Computed values

With r2SCAN, we obtain for a Zn atom (bonded to 4 O; 3.15 Å from the defect) at interstitial H (charge -1; as H on metal; nearest metals In at 1.8 Å, Ga at 2.8 Å, In at 3.1 Å, In at 3.1 Å and Zn at 3.2 Å) in underdense amorphous InGaZnO₄ of density 4.75 g/cm³ (remark: not checked against measurements; a learned potential made the glass; usually not the lowest form at this charge; without the cell's charged background, about 0.2 eV higher per unit of positive charge; with the core hole its sign may differ) an initial-state Zn 1s binding-energy shift (relative to its element's mean in the defect-free film) of -0.31 eV and an initial-state Zn 1s binding-energy shift (relative to the same atom without the defect) of -0.11 eV.

With rev-vdW-DF2, we obtain for decomposition of adsorbed CCHC(C)CHCCHC to adsorbed CHCCHC(C)CHC and adsorbed atomic carbon on the Ru(101̄1) surface (remark: this method missed its lab check) an activation barrier from the adsorbed reactant of 1.17 eV.

With transition-state theory on HSE06-D3(BJ)//r²SCAN+rVV10, we obtain for methoxo(methyl)bis(methylcyclopentadienyl)hafnium adsorbed on a full inhibitor layer of bis(dimethylamino)dimethylsilane (bound by SiMe2(NMe2)2 + H* → SiC4H12N* + C2H7N; 2.1 per nm²) on amorphous SiO2 with 4.1 OH per nm² (1.45 nm² cell, gas at 10 Pa) (remark: not checked against measurements; one patch of a glass that a learned potential made; the slab has a lower form; with estimated vibrations) a log10 of the equilibrium fractional coverage by the intact molecule, ignoring reactions (250 °C) of -6.0.

With r2SCAN, we obtain for the 180° domain wall parallel to (213̄0) in ZnO (wurtzite, P6_3mc) (an IDB* with a kink every 2½ cells, whose step moves those kinks, at -4% biaxial strain across the polar axis) (remark: not checked against measurements) a wall energy of 242.6 mJ/m², a barrier for the whole wall to move one step of 146.3 mJ/m² and a change in polarization across the wall of 205.4 μC/cm².

With r²SCAN+rVV10, we obtain for an inhibitor layer of butanoic acid (bound by nPrCOOH → C4H7O* + O* + ½ H2) on bare Mo(110) (1.54 nm² cell, 0.7 molecules per nm²) (remark: the first product reacted further) a fraction of the surface covered by the molecules' van der Waals spheres of 0.20, a diameter of the widest opening of 9.5 Å and a mean height of the molecules' top atoms above the surface of 5.7 Å.

With ωB97M-V/C-PCM//B3LYP-D4, we obtain for acidic Si-O hydrolysis of Si(OH)₃-OGa(OH)₂(H₂O) (Ga silicate cluster) with H₃O⁺(aq) (3 further explicit waters, etchant at 1 mol/L, associative path) (remark: this method missed its lab check; the metal has fewer neighbors than in many solids, so may react far more easily than its film; the metal may hold too few waters; forms with a further bridge, which can be much lower, were left out) a Gibbs energy barrier at 25 °C (largest rise from the reactants or any minimum reached first) of 62.2 kJ/mol and a log10 of the Eyring rate per bond in s⁻¹ (25 °C, 1 mol/L of etchant) of 1.9.

Calculations on hydroxylated monoclinic HfO2(001), with 7.6 bridging OH per nm², after adsorbing 5.7 HCl per nm² (1.05 nm² cell) with RPBE//r²SCAN+rVV10 (remark: a rebuilt layer, which a real surface needn't reach) yield a shift of the vacuum level from the unmodified surface (against the potential deep in the slab) of 1.81 eV.

Calculations on an iridium substitutional in elemental silicon (charge +1, no free-carrier scattering, 1e20 defects/cm³, 300 K, relaxation-time approximation) with r²SCAN + T-matrix and Boltzmann transport (remark: this method missed its lab check on dopants that give free carriers) yield a phonon frequency (below which 50% of the heat is carried) of 3.5 THz and a phonon mean free path (below which 50% of the heat is carried) of 79 nm.

With DD-PBE0 on HSE06 geometries, we obtain for a silicon–oxygen divacancy in sinoite (disilicon dinitride oxide) (charge -3, spin 1/2, about C1 symmetry, nucleus: N with 3 Si at 1.72 to 1.75 Å, 1.75 Å from the atom with the most spin) an isotropic ¹⁴N hyperfine coupling a of 32.3 MHz, an axial ¹⁴N hyperfine coupling b (A∥ = a + 2b) of 3.06 MHz, a quadrupole coupling eQVzz/h of ¹⁴N of -2.32 MHz and a net spin on the atom (in its Voronoi cell) of 0.064 electrons.

With G₀W₀@r²SCAN + r²SCAN+rVV10 relaxation energies, we obtain for interstitial P in 2H-MoTe2 [P63/mmc] (remark: a lower state may be missing; a charge may not be stable; not converged with the cell's size; not checked against measurements) a transition level above valence band (+1/-1) of 0.97 eV.

Calculations on thermal NiSi ALD on Ni/Si-terminated NiSi(111) using Ni(iPr-dad)2/SiH₂I₂ cycles (doses: 10 Pa for 2 s then 100 Pa for 10 s, with 5 s purges, iPr-dad: 1,4-diisopropyl-1,4-diazabutadiene) with a mean-field microkinetic model on rev-vdW-DF2 (worse than guessing on published processes) (remark: this model missed its lab check; growth from the precursor alone may be false; the model has no sink for the precursor's carbon, so any that stays limits growth; some by-products' volatility is assumed; no growth of NiSi, with solid Si3N4 favoured; that may be false, as this functional puts deposition too far uphill) yield a net Ni growth per cycle (200 °C) of 0.00 atoms/nm² and a net Si growth per cycle (200 °C) of 0.00 atoms/nm².

Calculations on substitutional cobalt on the zinc site in zinc monoselenide with r²SCAN with HSE06 band edges (remark: a further charge may be stable; this method missed its lab check) yield a highest stable charge of 0.00 e and a lowest stable charge of -1 e.

With TASK on r²SCAN geometries, we obtain for hexagonal ZnO (P63mc) with In substituting for 2.78% of the Zn atoms (1.2×10²¹ cm⁻³) (periodic array of neutral dopants, at the undoped r2SCAN lattice, no spin-orbit coupling) (remark: not checked against measurements) a dopant scattering potential for electrons (rms matrix element times cell volume, between states 0.60 Å⁻¹ apart and 1.05 eV from the band edge) of 130 eV Å³.

With PBEsol, we obtain for a single Rh adatom at an A step (with a square microfacet), with Co in every second site of its edge, of Rh(111) (remark: the same calculation in r2SCAN+rVV10 missed its lab check on barriers; the added element's arrangement is assumed) a hopping barrier on the upper terrace of 0.216 eV, a hopping barrier along the step's foot of 0.872 eV, a barrier for descending the step by a hop, from its upper edge of 0.644 eV, a Ehrlich-Schwoebel barrier by a hop (descent saddle less terrace saddle) of 0.307 eV, a barrier for descending the step by exchange, from its upper edge of 0.211 eV and a Ehrlich-Schwoebel barrier by exchange (descent saddle less terrace saddle) of -0.126 eV.